on Ir(100), the step BH2OC(CH3)(CHC(CH3)(O))(a) → acac(a) + BH2(a), acac: acetylacetonate by RPBE//rev-vdW-DF2 (remark: a bond is so stretched that an adsorbate may be little more than its pieces; a lower, chelated state may have been missed; the barrier may be far too high, as the path may not begin at the reactant's lowest pose; a reactant or product has no intact minimum; further bonds break past the saddle) → activation barrier relative to the adsorbed reactant 1.19 eV
reaction Al(hfac)(CH3)2* → Al(hfac)(CH3)* + CH3* on Rh(111), hfac: hexafluoroacetylacetonate by RPBE//rev-vdW-DF2 (remark: a bond is so stretched that an adsorbate may be little more than its pieces; the reactant is unbound in this method, so this means little) → activation barrier relative to the adsorbed reactant 0.06 eV